Calculated properties

DD-PBE0 on HSE06 geometries gives a Cd-for-Ti substitution in antiferrodistortive O$_{3}$SrTi (charge -1, spin 1/2, about C1 symmetry, nucleus: Ti with 6 O at 1.87 to 2.05 Å, 2.02 Å from the atom with the most spin) (remark: this charge is never the stable one; some of the distortion may be the host's own) a ⁴⁷Ti isotropic hyperfine coupling constant of 4.10 MHz, a dipolar hyperfine constant T for ⁴⁷Ti (A∥ = a$_{iso}$ + 2T) of 0.15 MHz, a quadrupole coupling constant eQV_zz/h for titanium-47 of -26.3 MHz and a Voronoi spin population of the atom of -0.027 electrons.
HSE predicts that Ir on Ti's site in rutile TiO2 (P42/mnm) (charge +2, spin 3/2, about D2h symmetry, nucleus: Ti with 6 O at 1.86 to 2.06 Å, 3.06 Å from the atom with the most spin, mean of 2 alike) (remark: hardly checked against measurements for such a metal) has a ⁴⁷Ti isotropic hyperfine coupling constant of -3.58 MHz and a dipolar hyperfine constant T for ⁴⁷Ti (A∥ = a$_{iso}$ + 2T) of -0.66 MHz.